First-principles data

Gd₅Y₃O₁₂ (I2₁2₁2₁, no. 24), T/K = 600 | r2SCAN | median mean free path of heat carriers: 62 nm | median group velocity vg of the heat carriers: 2.9 km/s | median phonon scattering time for heat-carrying modes: 19 ps